the first transition state in the aqueous cleavage of the Ti-N bond of TiF3-NH2 (a cluster model of the oxidised surface of a nitride of Ti) by F⁻, 3 further explicit waters, etchant at 1 mol/L, a path on which the metal first binds the new group; at this point: Ti-F forms by B3LYP-D4/C-PCM -> Ti(central)–N(leaving) bond length 2.209 angstrom, abs(ν_imag) 140 cm^-1, forming Ti–F bond distance 2.781 angstrom, forming bond–leaving group bond angle 89 degrees
dissociation of surface-bound cyclo[C(CH₂CH₃)(SiH₂)CHCHCHCH] into cyclo[C(CH₂CH₃)(SiH)CHCHCHCH]* and H* on NiSi₂(111) terminated by Si by harmonic transition-state theory on optB88-vdW//rev-vdW-DF2 (remark: the same calculation in rev-vdW-DF2 missed its lab check on barriers) -> log10 k_fwd (s⁻¹) at 200 °C 8.4, log10 k_fwd (s⁻¹) at 300 °C 9.2, log10 k_fwd (s⁻¹) at 400 °C 9.8, base-10 logarithm of the per-site reverse rate constant in s⁻¹ at 300 °C and unit coverages 6.6